With r2SCAN, we obtain for SrSnGeO5 (C2/c) (300 K) a lattice thermal conductivity of 4.2 W/(m K), an isotopically pure lattice thermal conductivity of 4.3 W/(m K), a lattice thermal conductivity in 100 nm grains of 3.1 W/(m K), a lattice thermal diffusivity of 1.8 mm²/s, an isochoric heat capacity of 2.32 MJ/(m³ K) and a heat capacity weighted anharmonic linewidth percent of frequency of 2.3. With r²SCAN+U, we obtain for hexagonal delafossite silver ferrite (300 K) a lattice thermal conductivity of 21 W/(m K), an isotopically pure lattice thermal conductivity of 21 W/(m K), a lattice thermal conductivity in 100 nm grains of 13 W/(m K), a lattice thermal diffusivity of 7.7 mm²/s, an isochoric heat capacity of 2.70 MJ/(m³ K) and a heat capacity weighted anharmonic linewidth percent of frequency of 1.6. With r²SCAN+U, we obtain for Ca4FeO5 (C2/m) (300 K) a lattice thermal conductivity of 6.7 W/(m K), an isotopically pure lattice thermal conductivity of 6.7 W/(m K), a lattice thermal conductivity in 100 nm grains of 3.9 W/(m K), a lattice thermal diffusivity of 2.5 mm²/s, an isochoric heat capacity of 2.67 MJ/(m³ K) and a heat capacity weighted anharmonic linewidth percent of frequency of 4.0. Calculations on sodium germanate (Cmc2_1) with r2SCAN yield a strongest infrared line of 799 cm-1, a strongest infrared line's intensity of 429 km/mol, a total infrared intensity of 2270 km/mol and a highest polar longitudinal frequency of 868 cm-1. Calculations on La3Nb2N6 (I4/mmm) with r2SCAN yield a nearest neighbours (Nb–N) of 1.94 Å and a nearest neighbours (La–N) of 2.46 Å. With r²SCAN with spin–orbit coupling, we obtain for K2CdPb (Cmcm) (remark: The undoped crystal's own electrons and holes change the coefficient by 10 μV/K or more up to 10¹⁸ per cm³ at 300 K, up to 10²⁰ at 600 K and up to 10²⁰ at 900 K, and the second set's often at heavier doping and lower temperature too. Those values, of which some even have their sign reversed, hang on the gap, and on giving electrons and holes the same relaxation time. r2SCAN usually makes a gap too narrow. HSE06 gives these bands a gap of 0.36 eV) a undoped conductivity over relaxation time (c, 300 K) of 0.068 ×10¹⁸ per Ω m s, a undoped conductivity over relaxation time (c, 600 K) of 2.2 ×10¹⁸ per Ω m s and a undoped conductivity over relaxation time (c, 900 K) of 9.2 ×10¹⁸ per Ω m s. Calculations on dicalcium cuprate (Immm) (300 K) with r2SCAN yield a cubic forces at classical thermal displacements percent of harmonic of 16, a four phonon percent of heat carrying phonons scattering of 8 and a tunnelling percent of conductivity of 3. With r²SCAN+rVV10 and r²SCAN, we obtain for ordered MgTe0.5Se0.5 (Cm) (remark: signs depend on the cell's orientation) a piezoelectric strain coefficient (d11) of 5.0 pC/N, a piezoelectric strain coefficient (d12) of -1.9 pC/N, a piezoelectric strain coefficient (d13) of -2.8 pC/N, a piezoelectric strain coefficient (d15) of 3.6 pC/N, a piezoelectric strain coefficient (d24) of -8.0 pC/N and a piezoelectric strain coefficient (d26) of -3.2 pC/N.